[HSE06] monoclinic Cu2PdSe3 (C2/m, No. 12): computed band-gap energy = 0.00 eV